Simulation summary

1. bare Co(0001) slab, surface Co atom (bonded to 9 Co, and to W of the adsorbate; 0.1 Å below the adsorbate-free surface's top heavy atom) beside the adsorbed product of the step WCl5 → WCl4* + Cl*, at a coverage of 1.19/nm²: r2SCAN+rVV10 (remark: the program warned about the relaxation's electronic state; the product may have lower forms) shortest Co–Co bond 2.37 Å, longest Co–Co bond length 2.54 Å, bond length between surface Co and adsorbate W 2.26 Å